compound, symmetry, system, method, remark, result
K2NiF4-type Ba2ZrO4, -, "Ca_Ba, site fraction 1/10", optB88-vdW, doubtful: it includes the strain energy of another functional's geometry, substitution energy 0.65 eV
TiPdP, -, "(001)-oriented film, approximately 11 Å thick, indexed in the ordered unit cell, with V on the outermost Ti sites", DFT-PBEsol, -, vacuum work function 4.34 eV
Ir2Si (001), "Pnma, No. 62", t_film = 7.6 Å, DFT-HSE06, -, electronic density of states near the Fermi level (within about 0.2 eV) 0.362 states/eV per atom
YBiO2F2, "P-4m2, No. 115", "V_F (q = 0), pure-element reservoirs, 24-atom supercell", DFT-r2SCAN, -, energy of formation 5.42 eV
beryllium oxide (110), "F-43m, No. 216", t_film = 8.1 Å, DFT-HSE06, -, surface energy σ 1.52 J/m^2
RbIF, -, "(101) film, about 8 Å thick (on the ordered crystal's own axes), with Cs for the outermost Rb", DFT-r2SCAN, -, VBM depth below vacuum 4.17 eV
SnGe5Se3Te3, "Cm, No. 8", -, DFT-PBEsol, -, polycrystalline shear modulus in the Voigt-Reuss-Hill approximation 29.91 GPa; polycrystalline Young's modulus (Hill) 73.27 GPa; Hill-averaged Poisson ratio 0.225
BaCuAlSi2, "I-4m2, No. 119", -, vdW-DF3-opt1, -, theoretical energy band gap 0.00 eV
CaMnF6, "P312, No. 149", "V_F (q = 0), supercell of 24 atoms", DFT-r2SCAN, -, largest displacement magnitude among host-lattice atoms 0.659 angstrom
Hf3Ta2Ga3, "P6_3/mcm, No. 193", "Si_Ga, site fraction 1/12", r2SCAN+SOC, -, electronic density of states near the Fermi level (within about 0.4 eV) 0.464 states/eV per atom
SrSb2 (110), "P2_1/m, No. 11", t_film = 6.4 Å, DFT-PBEsol, -, surface energy σ 0.55 J/m^2
ZrPd2Al5 (100), "I4/mmm, No. 139", t_film = 10.2 Å, DFT-r2SCAN, -, average nearest-neighbor distance 2.591 angstrom; geometric slab thickness excluding atomic radii 8.307 angstrom; minimum atomic pair distance r_min 2.476 angstrom